Computed values

Task: estimate the r2SCAN meta-GGA result for WMo<sub>3</sub>S<sub>12</sub> (P1, #1).
Answer: lowest zone-center optical phonon frequency (negative if imaginary) 17.33 cm-1

Q: What does r2SCAN meta-GGA give for β-cristobalite SiO<sub>2</sub> (I-42d, #122) (+2.4% shear, axes [110] and [001])?
A: The lowest zone-center optical phonon frequency (negative if imaginary) is 135.2 cm-1 and the average κ<sub>L</sub> at room temperature is 11.06 W m-1 K-1.
In the lab, unstrained SiO2 (amorphous, fused silica) shows a thermal conductivity of 1.4 W/(m K) (bulk).

Task: estimate the r2SCAN meta-GGA result for Mg<sub>4</sub>S<sub>2</sub>SeTe (Amm2, #38).
Answer: lowest zone-center optical phonon frequency (negative if imaginary) 52.49 cm-1

Task: estimate the HSE06 hybrid DFT result for Ru<sub>3</sub>Nb<sub>2</sub>La (P4/mmm, #123) (+2.4% equibiaxial strain in (100)).
Answer: lowest zone-center optical phonon frequency (negative if imaginary) 58.69 cm-1

Q: What does GGA-PBEsol give for AuNi<sub>2</sub>Y<sub>3</sub> (P4/mmm, #123)?
A: The lowest zone-center optical phonon frequency (negative if imaginary) is 51.65 cm-1.

Task: estimate the EAM (force field) result for PdPt<sub>6</sub>Ti (P4/mmm, #123) (-1% equibiaxial strain in (001)).
Answer: lowest zone-center optical phonon frequency (negative if imaginary) 66.70 cm-1

Q: What does GGA-PBEsol give for Sr2RuRhGe2 (P-4m2)?
A: The lowest zone-center optical phonon frequency (negative if imaginary) is 104.1 cm-1, the phonon-induced electrical resistivity parallel to the basal plane at room temperature is 47.34 micro-ohm cm, the phonon contribution to the c-axis resistivity at room temperature is 35.44 micro-ohm cm, the dimensionless electron–phonon coupling λ<sub>el</sub>-ph is 0.310 and the conduction-electron mean free path at room temperature is 5.290 nm.

Task: estimate the GGA-PBEsol result for Ca2PdNiZn (Imm2) (-1.5% biaxial strain in the (001) plane).
Answer: lowest zone-center optical phonon frequency (negative if imaginary) 105.1 cm-1

Task: estimate the r2SCAN meta-GGA result for NbLuO<sub>4</sub> (P4/nbm, #125).
Answer: lowest zone-center optical phonon frequency (negative if imaginary) 88.53 cm-1, ⟨ε<sub>∞</sub>⟩ 4.725, zero-frequency electronic refractive index (directional average) 2.174 and birefringence n<sub>∥</sub> − n<sub>⊥</sub> relative to the optic axis 0.062

Task: estimate the r2SCAN+D3(BJ) result for BiSbSe<sub>3</sub> (R3m, #160) (under 3 GPa).
Answer: lowest zone-center optical phonon frequency (negative if imaginary) 50.94 cm-1

Task: estimate the HSE06 hybrid DFT result for PbCaSr<sub>2</sub>Te<sub>4</sub> (P2/m, #10) (uniaxial strain ε = +1.5% along [001]).
Answer: lowest zone-center optical phonon frequency (negative if imaginary) 41.18 cm-1

Q: What does GGA-PBEsol give for IrV<sub>2</sub>C (R-3m, #166)?
A: The lowest zone-center optical phonon frequency (negative if imaginary) is 114.6 cm-1, the phonon-induced electrical resistivity parallel to the basal plane at room temperature is 16.50 micro-ohm cm, the phonon contribution to the c-axis resistivity at room temperature is 56.08 micro-ohm cm, the dimensionless electron–phonon coupling λ<sub>el</sub>-ph is 0.566 and the conduction-electron mean free path at room temperature is 4.080 nm.

Q: What does PET-OMat-S (machine-learned potential) give for alpha-Co (P6<sub>3</sub>/mmc, #194) (uniaxial strain ε = -1% along [1-100])?
A: The lowest zone-center optical phonon frequency (negative if imaginary) is 153.4 cm-1.

Q: What does GGA-PBEsol give for Zn<sub>3</sub>Co (I4/mmm, #139)?
A: The lowest zone-center optical phonon frequency (negative if imaginary) is 140.3 cm-1.

Task: estimate the PET-MAD-S 1.6 (machine-learned potential) result for GaB<sub>2</sub>NSb<sub>2</sub> (P3m1, #156).
Answer: lowest zone-center optical phonon frequency (negative if imaginary) 76.01 cm-1

Q: What does GGA-PBEsol give for RuTa<sub>5</sub> (C2/m, #12) (uniaxial strain ε = +1.5% along [010])?
A: The lowest zone-center optical phonon frequency (negative if imaginary) is 119.5 cm-1.